* FeCo5 (Cmmm, #65): DFT-r2SCAN shear modulus μ 79 GPa, modulus of elasticity in tension 210 GPa
* SrLa3Pt8 (R3m): DFT-r2SCAN shear modulus μ 59 GPa, modulus of elasticity in tension 156 GPa
* gamma-TiAl (P4/mmm): DFT-PBEsol shear modulus μ 72 GPa, modulus of elasticity in tension 180 GPa; vs observed: TiAl (γ, P4/mmm): shear modulus = 75.7 GPa (298 K), Young's modulus = 170 GPa (approximate value)
* Cu2HgGeTe2S2 (C2, #5): r2SCAN+rVV10 shear modulus μ 25 GPa, modulus of elasticity in tension 66 GPa
* BaHf7AsO16 (P1, #1): DFT-r2SCAN shear modulus μ 73 GPa, modulus of elasticity in tension 192 GPa
* Cu2MoO4 (C2/c, #15): r2SCAN+rVV10 shear modulus μ 31 GPa, modulus of elasticity in tension 82 GPa
* CaLa5S8 (I-4, #82): DFT-r2SCAN shear modulus μ 34 GPa, modulus of elasticity in tension 87 GPa
* Mg2In2S5 (P-3m1, #164): r2SCAN+rVV10 shear modulus μ 20 GPa, modulus of elasticity in tension 52 GPa
* BiSbTe2 (P3m1): r2SCAN+rVV10 shear modulus μ 16 GPa, modulus of elasticity in tension 41 GPa
* LiB (P63/mmc): DFT-r2SCAN shear modulus μ 38 GPa, modulus of elasticity in tension 98 GPa
* Zr4TiN5 (C2/m, #12): DFT-r2SCAN shear modulus μ 157 GPa, modulus of elasticity in tension 393 GPa
* Co5Ni7 (P4/mmm): DFT-r2SCAN shear modulus μ 78 GPa, modulus of elasticity in tension 209 GPa
* NiRu (P4/mmm): DFT-r2SCAN shear modulus μ 128 GPa, modulus of elasticity in tension 333 GPa
* MoSb2Se (P2_1/c, #14): r2SCAN+rVV10 shear modulus μ 32 GPa, modulus of elasticity in tension 80 GPa
* Zn2Si2As3P (C2): r2SCAN+D4 shear modulus μ 52 GPa, modulus of elasticity in tension 129 GPa
* La2IrSi3 (P6/mmm, #191): DFT-r2SCAN shear modulus μ 65 GPa, modulus of elasticity in tension 161 GPa